## ScPdAg [Cmcm], +4.5% shear strain between [010] and [100]
r²SCAN results
lowest zone-centre optic mode frequency (negative when imaginary): 58.30 cm-1

## MgGeP2 [I-42d], (100) in-plane biaxial strain of +2%
PBEsol results
lowest zone-centre optic mode frequency (negative when imaginary): 99.71 cm-1

## Rh6VW [P-6m2]
PBEsol results
lowest zone-centre optic mode frequency (negative when imaginary): 108.6 cm-1
300 K lattice-scattering resistivity in the basal plane: 14.98 uOhm cm
phonon resistivity ρph parallel to c at T = 300 K: 12.80 uOhm cm
electron-phonon mass enhancement parameter λ: 0.306
electronic MFP λe (T = 300 K): 9.078 nm

## RhIr3Ti2Ta2 [Fmmm]
HSE06 results
lowest zone-centre optic mode frequency (negative when imaginary): -41.00 cm-1

## AuFeF6 [R-3], (10-10) in-plane biaxial strain of +0.8%
HSE06 results
lowest zone-centre optic mode frequency (negative when imaginary): 81.38 cm-1

## AgLuFr2Br6 [Fm-3m], uniaxially strained by -1.5% along [110]
r2SCAN+D3(BJ)-ATM results
lowest zone-centre optic mode frequency (negative when imaginary): 23.11 cm-1
mean clamped-ion dielectric constant: 3.490
long-wavelength index of refraction (isotropic average): 1.868

## HfZr2PbO8 [I-42m]
PBEsol results
lowest zone-centre optic mode frequency (negative when imaginary): 50.68 cm-1
mean clamped-ion dielectric constant: 6.078
long-wavelength index of refraction (isotropic average): 2.465
signed birefringence (nε − nω): -0.164

## ordered Cu2ZrSe1.5S1.5 [Cm], (001) in-plane biaxial strain of -4.5%
PBEsol results
lowest zone-centre optic mode frequency (negative when imaginary): 50.14 cm-1

## SrCaGe [F-43m]
PBEsol results
lowest zone-centre optic mode frequency (negative when imaginary): 134.6 cm-1
lattice thermal conductivity at 300 K, averaged over x, y and z: 2.666 W m⁻¹ K⁻¹
average lattice thermal conductivity of the isotopically pure crystal at 300 K: 2.689 W m⁻¹ K⁻¹

## Pt2Ti [Immm]
PET-MAD-S 1.6 (machine-learned potential) results
lowest zone-centre optic mode frequency (negative when imaginary): 93.01 cm-1

## AlZn3Ni4 [I4/mmm], using the Pt4Zn3Al cell parameters
PBEsol results
lowest zone-centre optic mode frequency (negative when imaginary): 101.7 cm-1

## A15 V3Ga [Pm-3n], -3% biaxial strain in the (001) plane
HSE06 results
lowest zone-centre optic mode frequency (negative when imaginary): 78.14 cm-1